DFT results

CpH(ads) → Cp(ads) + H(ads) on Ir(211) by harmonic transition-state theory on rev-vdW-DF2 (remark: this method missed its lab check on barriers) => log10 of the forward rate constant in s⁻¹ (200 °C) 6.5, log10 of the forward rate constant in s⁻¹ (300 °C) 7.6, log10 of the forward rate constant in s⁻¹ (400 °C) 8.4, log10 of the backward rate constant in s⁻¹ (300 °C, per site at unit coverages) 3.9, log10 of the reaction probability per collision from the gas (300 °C) 0.0
reaction Rh(acac)(CO)2* → Rh(CH3C(O)CC(CH3)O)(CO)2* + H* on Al/Rh-terminated RhAl(110), acac: acetylacetonate by harmonic transition-state theory on optB88-vdW//rev-vdW-DF2 (remark: the same calculation in rev-vdW-DF2 missed its lab check on barriers; further bonds break past the saddle) => log10 of the forward rate constant in s⁻¹ (200 °C) 12.3, log10 of the forward rate constant in s⁻¹ (300 °C) 12.6, log10 of the forward rate constant in s⁻¹ (400 °C) 12.9, log10 of the backward rate constant in s⁻¹ (300 °C, per site at unit coverages) 6.7, log10 of the reaction probability per collision from the gas (300 °C) 0.0
the reaction CNH2* → CNH* + H* on Ru(10-15) by harmonic transition-state theory on rev-vdW-DF2 (remark: this method missed its lab check on barriers) => log10 of the forward rate constant in s⁻¹ (200 °C) 6.0, log10 of the forward rate constant in s⁻¹ (300 °C) 7.3, log10 of the forward rate constant in s⁻¹ (400 °C) 8.2, log10 of the backward rate constant in s⁻¹ (300 °C, per site at unit coverages) -0.2
the reaction Ta(N(CH3)2)3(NH2)* → Ta(N(CH3)2)2(NH2)* + N(CH3)2* on N-terminated ε-TaN(10-11) by harmonic transition-state theory on RPBE//rev-vdW-DF2 => log10 of the forward rate constant in s⁻¹ (200 °C) 10.4, log10 of the forward rate constant in s⁻¹ (300 °C) 11.1, log10 of the forward rate constant in s⁻¹ (400 °C) 11.5, log10 of the backward rate constant in s⁻¹ (300 °C, per site at unit coverages) -0.5
elementary step CH₂CH₂OH* + * → CH₂CHOH* + H* on Mo(110) by harmonic transition-state theory on RPBE//rev-vdW-DF2 => log10 of the forward rate constant in s⁻¹ (200 °C) 10.3, log10 of the forward rate constant in s⁻¹ (300 °C) 10.7, log10 of the forward rate constant in s⁻¹ (400 °C) 11.0, log10 of the backward rate constant in s⁻¹ (300 °C, per site at unit coverages) 5.9
the reaction CH3CCHCCH2* → CH2CCHCCH2* + H* on Si-terminated PtSi(011) (axes b < a < c) by harmonic transition-state theory on r2SCAN+rVV10//rev-vdW-DF2 (remark: the same calculation in rev-vdW-DF2 missed its lab check on barriers) => log10 of the forward rate constant in s⁻¹ (200 °C) -3.9, log10 of the forward rate constant in s⁻¹ (300 °C) -1.0, log10 of the forward rate constant in s⁻¹ (400 °C) 1.1, log10 of the backward rate constant in s⁻¹ (300 °C, per site at unit coverages) 3.4
reaction Ru(acac)(CO)* → Ru(CO)* + acac* on Al-terminated RuAl(100), acac: acetylacetonate by harmonic transition-state theory on rev-vdW-DF2 (remark: this method missed its lab check on barriers) => log10 of the forward rate constant in s⁻¹ (200 °C) 9.5, log10 of the forward rate constant in s⁻¹ (300 °C) 10.4, log10 of the forward rate constant in s⁻¹ (400 °C) 11.0, log10 of the backward rate constant in s⁻¹ (300 °C, per site at unit coverages) 13.1
the reaction Al(Me-amd)Cl* → AlCl* + Me-amd* on Al/Sc-terminated Al3Sc(111), Me-amd: N,N'-dimethylacetamidinate by harmonic transition-state theory on r2SCAN+rVV10//rev-vdW-DF2 (remark: the same calculation in rev-vdW-DF2 missed its lab check on barriers) => log10 of the forward rate constant in s⁻¹ (200 °C) 6.8, log10 of the forward rate constant in s⁻¹ (300 °C) 7.5, log10 of the forward rate constant in s⁻¹ (400 °C) 8.0, log10 of the backward rate constant in s⁻¹ (300 °C, per site at unit coverages) 10.1
reaction Ti(NH2)CpCl* → Ti(NH2)(Cp)* + Cl* on N/Ti-terminated TiN(100) by harmonic transition-state theory on r2SCAN+rVV10//rev-vdW-DF2 (remark: the same calculation in rev-vdW-DF2 missed its lab check on barriers) => log10 of the forward rate constant in s⁻¹ (200 °C) 5.8, log10 of the forward rate constant in s⁻¹ (300 °C) 7.0, log10 of the forward rate constant in s⁻¹ (400 °C) 7.9, log10 of the backward rate constant in s⁻¹ (300 °C, per site at unit coverages) 11.8
dissociation of adsorbed SiCl₂N(CH₃)₂ into adsorbed SiClN(CH₃)₂ and Cl on the Co/Si-terminated CoSi(100) surface by harmonic transition-state theory on r2SCAN+rVV10//rev-vdW-DF2 (remark: the same calculation in rev-vdW-DF2 missed its lab check on barriers; the slab's lower magnetic state isn't used) => log10 of the forward rate constant in s⁻¹ (200 °C) 7.2, log10 of the forward rate constant in s⁻¹ (300 °C) 8.2, log10 of the forward rate constant in s⁻¹ (400 °C) 8.9, log10 of the backward rate constant in s⁻¹ (300 °C, per site at unit coverages) 8.8
reaction H2* → 2 H* on Si-terminated C54-TiSi2(111) precovered with 8.8 Si per nm², slab area 1.36 × 10⁻¹⁴ cm² per cell by harmonic transition-state theory on r2SCAN+rVV10//rev-vdW-DF2 (remark: the same calculation in rev-vdW-DF2 missed its lab check on clean surfaces' barriers; DFT didn't follow the whole path) => log10 of the forward rate constant in s⁻¹ (200 °C) 1.3, log10 of the forward rate constant in s⁻¹ (300 °C) 2.7, log10 of the forward rate constant in s⁻¹ (400 °C) 3.8, log10 of the backward rate constant in s⁻¹ (300 °C, per site at unit coverages) 1.0, log10 of the reaction probability per collision from the gas (300 °C) -8.7
decomposition of adsorbed NH to adsorbed atomic H and N on silicon-terminated IrSi(011) (b < a < c axis convention) by harmonic transition-state theory on RPBE//rev-vdW-DF2 => log10 of the forward rate constant in s⁻¹ (200 °C) -2.3, log10 of the forward rate constant in s⁻¹ (300 °C) 0.4, log10 of the forward rate constant in s⁻¹ (400 °C) 2.3, log10 of the backward rate constant in s⁻¹ (300 °C, per site at unit coverages) 6.3
Mo(NH₃)F₆* → Mo(NH₂)F₆* + H* on the Mo/N-terminated β-Mo₂N(001) surface by harmonic transition-state theory on rev-vdW-DF2 (remark: this method missed its lab check on barriers; the barrier may be too low, as DFT didn't follow the whole path) => log10 of the forward rate constant in s⁻¹ (200 °C) -6.3, log10 of the forward rate constant in s⁻¹ (300 °C) -3.3, log10 of the forward rate constant in s⁻¹ (400 °C) -1.2, log10 of the backward rate constant in s⁻¹ (300 °C, per site at unit coverages) -2.4
the reaction CO2* → CO* + O* on Rh(211) precovered with 15.0 O per nm², 1.07 nm² cell by harmonic transition-state theory on RPBE//rev-vdW-DF2 (remark: the surface itself rearranges; the barrier may be too high, as the path starts above the reactants' lowest state; the layer rearranges into a higher form than its reference, and a lower one may exist; the search may have missed a lower arrangement of the layer) => log10 of the forward rate constant in s⁻¹ (200 °C) -23.2, log10 of the forward rate constant in s⁻¹ (300 °C) -17.3, log10 of the forward rate constant in s⁻¹ (400 °C) -13.2
the reaction AlI4* → AlI3* + I* on Al-terminated Al3Ta(110) by harmonic transition-state theory on optB88-vdW//rev-vdW-DF2 (remark: the same calculation in rev-vdW-DF2 missed its lab check on barriers; a bond is so stretched that an adsorbate may be little more than its pieces) => log10 of the forward rate constant in s⁻¹ (200 °C) 11.9, log10 of the forward rate constant in s⁻¹ (300 °C) 12.0, log10 of the forward rate constant in s⁻¹ (400 °C) 12.0
CH₂CHC* ⟶ CHCHC* + H* at the Al-terminated (110) facet of γ-phase TiAl by harmonic transition-state theory on optB88-vdW//rev-vdW-DF2 (remark: the same calculation in rev-vdW-DF2 missed its lab check on barriers) => log10 of the forward rate constant in s⁻¹ (200 °C) 6.1, log10 of the forward rate constant in s⁻¹ (300 °C) 7.2, log10 of the forward rate constant in s⁻¹ (400 °C) 8.0, log10 of the backward rate constant in s⁻¹ (300 °C, per site at unit coverages) 3.5
reaction Ru(Me-amd)(CO)2* → Ru(CO)2* + Me-amd* on Ru/Si-terminated CsCl-type RuSi(110), Me-amd: N,N'-dimethylacetamidinate by harmonic transition-state theory on r2SCAN+rVV10//rev-vdW-DF2 (remark: the same calculation in rev-vdW-DF2 missed its lab check on barriers; the saddle has no imaginary mode on a rigid slab; the surface itself rearranges) => log10 of the forward rate constant in s⁻¹ (200 °C) 7.2, log10 of the forward rate constant in s⁻¹ (300 °C) 8.3, log10 of the forward rate constant in s⁻¹ (400 °C) 9.1, log10 of the backward rate constant in s⁻¹ (300 °C, per site at unit coverages) 8.3
Ta(CO)* ⟶ Ta* + CO* dissociation on the Si-terminated (101̄2) facet of TaSi₂ by harmonic transition-state theory on r2SCAN+rVV10//rev-vdW-DF2 (remark: the same calculation in rev-vdW-DF2 missed its lab check on barriers; the surface itself rearranges) => log10 of the forward rate constant in s⁻¹ (200 °C) -1.6, log10 of the forward rate constant in s⁻¹ (300 °C) 1.1, log10 of the forward rate constant in s⁻¹ (400 °C) 3.0
CH₃CH(CH₂)CH₃* → CH₃C(CH₂)CH₃* + H* on the Al-terminated Al₃Ti(110) surface by harmonic transition-state theory on r2SCAN+rVV10//rev-vdW-DF2 (remark: the same calculation in rev-vdW-DF2 missed its lab check on barriers) => log10 of the forward rate constant in s⁻¹ (200 °C) 3.3, log10 of the forward rate constant in s⁻¹ (300 °C) 5.0, log10 of the forward rate constant in s⁻¹ (400 °C) 6.3, log10 of the backward rate constant in s⁻¹ (300 °C, per site at unit coverages) 6.2
reaction Nb(cyclo[CCHCHCHCH])(Cp)* → Nb(Cp)* + cyclo[CCHCHCHCH]* on Si-terminated NbSi2(10-12) by harmonic transition-state theory on optB88-vdW//rev-vdW-DF2 (remark: the same calculation in rev-vdW-DF2 missed its lab check on barriers; the barrier may be far too high, as the path may not begin at the reactant's lowest pose) => log10 of the forward rate constant in s⁻¹ (200 °C) 6.2, log10 of the forward rate constant in s⁻¹ (300 °C) 7.5, log10 of the forward rate constant in s⁻¹ (400 °C) 8.5
the reaction Al(C2H5)(acac)* → Al(C2H5)* + acac* on Al/Ir-terminated IrAl(110), acac: acetylacetonate by harmonic transition-state theory on r2SCAN+rVV10//rev-vdW-DF2 (remark: the same calculation in rev-vdW-DF2 missed its lab check on barriers; the saddle has no imaginary mode on a rigid slab; the surface itself rearranges; a much lower path may exist) => log10 of the forward rate constant in s⁻¹ (200 °C) -3.3, log10 of the forward rate constant in s⁻¹ (300 °C) -0.4, log10 of the forward rate constant in s⁻¹ (400 °C) 1.7, log10 of the backward rate constant in s⁻¹ (300 °C, per site at unit coverages) 6.0
bimolecular surface step on Al/Ni-terminated NiAl(110) that takes Ni(tmeda)Cl₂* + AlCl₂* to Ni(tmeda)Cl* + AlCl₃*, tmeda: tetramethylethylenediamine by harmonic transition-state theory on optB88-vdW//rev-vdW-DF2 (remark: the same calculation in rev-vdW-DF2 missed its lab check on barriers; the saddle is only one stage's, and another may be higher; a lower minimum lies just before the saddle; DFT didn't follow the whole path) => log10 of the forward rate constant in s⁻¹ (200 °C, per site at unit coverages) 9.6, log10 of the forward rate constant in s⁻¹ (300 °C, per site at unit coverages) 10.0, log10 of the forward rate constant in s⁻¹ (400 °C, per site at unit coverages) 10.4
WOCl₄_ads + BH₂_ads → WOCl₃_ads + BH₂Cl_ads over W(110) by harmonic transition-state theory on rev-vdW-DF2 (remark: this method missed its lab check on barriers; only an estimate, as no saddle converged; further bonds break past the saddle) => log10 of the forward rate constant in s⁻¹ (200 °C, per site at unit coverages) 7.3, log10 of the forward rate constant in s⁻¹ (300 °C, per site at unit coverages) 8.2, log10 of the forward rate constant in s⁻¹ (400 °C, per site at unit coverages) 8.9, log10 of the backward rate constant in s⁻¹ (300 °C, per site at unit coverages) 5.7
CH₃C(CH₂)NC(CH₃)NCCH₃* dissociation to CH₃CNC(CH₃)NC(CH₂)CH₂* + H* on Ni-terminated δ-Ni₂Si(100) (cell axes ordered b < a < c) by harmonic transition-state theory on optB88-vdW//rev-vdW-DF2 (remark: the same calculation in rev-vdW-DF2 missed its lab check on barriers) => log10 of the forward rate constant in s⁻¹ (200 °C) 4.7, log10 of the forward rate constant in s⁻¹ (300 °C) 6.1, log10 of the forward rate constant in s⁻¹ (400 °C) 7.2, log10 of the backward rate constant in s⁻¹ (300 °C, per site at unit coverages) 8.4